Simulation summary

DFT (r2SCAN) predicts that ruthenium osmium silicide (RuOsSi4) (space group Cmce) has a formation enthalpy of -0.52 eV/atom.
r2SCAN+rVV10 gives Ca5Al2As6 (space group Pbam) a formation enthalpy of -1.20 eV/atom.